DFT results

formula & space group & case & theory & remark & result \\
\hline
PtSn2Nb2S10 & Cm & sheet, 2 layers & r²SCAN+rVV10 & - & electron affinity χ 5.80 eV \\
B1 C3 K2 N3 & Fdd2 & (010) face, 6.6-Å-thick slab & DFT-PBEsol & - & ionization potential 3.91 eV \\
Zr3PtPd2Zn3 & P-62m & (10-10) surface, 12.3 Å film & DFT (LDA) & - & mean density of states in a window of roughly ±0.2 eV centred on E$_{F}$ 0.804 states/eV per atom \\
alpha-Pt$_{2}$Si & - & Pb at the Si position, 1-in-8 replacement & mBEEF & doubtful: it includes the strain energy of another functional's geometry & ΔE$_{sub}$ 3.43 eV \\
CaBe2Ge2-type ThCo$_{2}$P$_{2}$ & - & As at the P position (4-fold site), 1-in-12 replacement & DFT-r2SCAN & - & mean density of states in a window of roughly ±0.4 eV centred on E$_{F}$ 0.355 states/eV per atom; spin polarization P close to the Fermi level 5.29 %; net spin magnetization integrated over the cell 4.095 μ_B; largest single-site spin moment (m$_{max}$) 0.944 μ_B \\
VIr8Ni2 & C2/m & (100) surface, 6.5 Å film & DFT-HSE06 & - & mean density of states in a window of roughly ±0.2 eV centred on E$_{F}$ 0.628 states/eV per atom \\
In3 P1 Sb2 & P-3m1 & neutral P on the Sb site, 24 atoms/cell & DFT-r2SCAN & - & mean density of states in a window of roughly ±0.4 eV centred on E$_{F}$ 0.427 states/eV per atom \\
Cs1 P1 S3 & Immm & As at the S position (5-fold site), 1-in-18 replacement & DFT-PBEsol & - & net spin magnetization integrated over the cell 1 μ_B; largest single-site spin moment (m$_{max}$) 0.308 μ_B \\
As3 Ge1 In1 Zn1 & Cm & - & SOGGA & - & mean density of states in a window of roughly ±0.2 eV centred on E$_{F}$ 0.041 states/eV per atom \\
Ni2AgSn & - & (100) film, about 9 Å thick ({0001} on the underlying hexagonal axes), with Bi for the outermost Sn & HSE12 & - & electron work function 4.36 eV \\
Ba4AsBr5 & Immm & (100) surface, 9.7 Å film & DFT (LDA) & doubtful: it includes the strain energy of another functional's geometry & surface energy γ 0.51 J m⁻² \\
Cl1 Cs1 H1 O1 Rb1 & Cm & (010) face, 12.9-Å-thick slab & HSEsol & - & electron affinity χ 1.20 eV \\
Bi1 F6 Rb1 & R-3 & (11-20) face, 15.7-Å-thick slab & DFT-PBEsol & - & electron affinity χ 6.65 eV \\
B82-Zr$_{2}$Al & - & - & r²SCAN-L & - & volume 20.5 Å^3/atom \\
BaPd3Ge & Imma & As substituting for Ge, 1 in 6 & r²SCAN+rVV10 & - & mean density of states in a window of roughly ±0.4 eV centred on E$_{F}$ 0.390 states/eV per atom \\
Ni3 Rh2 & Immm & (001) face, 19.2-Å-thick slab & DFT-r2SCAN & - & mean density of states in a window of roughly ±0.2 eV centred on E$_{F}$ 0.941 states/eV per atom; spin polarization P close to the Fermi level -61.05 %; largest single-site spin moment (m$_{max}$) 1.145 μ_B \\
Bi1 Cu1 Pd1 Se3 & P2$_{1}$2$_{1}$2$_{1}$ & (001) face, 6.7-Å-thick slab & DFT-r2SCAN & - & electron affinity χ 4.50 eV \\
CrSeBr & P3m1 & sheet, 2 layers & DFT-HSE06 & doubtful & electron affinity χ 3.94 eV \\
RaCd2Sb2 & P-3m1 & In substituting for Cd, 1 in 12 & DFT-r2SCAN & - & ΔE$_{sub}$ 0.47 eV \\
Mg2AgGaSeS3 & Cm & - & DFT-PBEsol & - & electron band mass 0.19 m_e \\
SrHN & Cmcm & (001) surface, 13.6 Å film & mBEEF & - & ionization potential 2.93 eV \\
In2 P1 Sb1 & P2$_{1}$/m & - & PET-OMAD-S (machine-learned potential) & - & volume 23.7 Å^3/atom \\
Cd6 Mn1 Ni1 & P4/mmm & - & PBEsol+DMFT & - & maximum long-time d-shell magnetic moment in the paramagnetic phase 3.338 μ_B; largest equal-time local magnetic moment of any d shell 3.471 μ_B \\
Co4 Ni3 Pd1 & P-6m2 & - & EAM (force field) & - & VRH shear modulus G 61.16 GPa; Young's modulus (Voigt–Reuss–Hill average) 164.1 GPa; C$_{11}$ 263.6 GPa; C$_{12}$ 149.7 GPa; C$_{13}$ 109.0 GPa; C$_{33}$ 293.4 GPa \\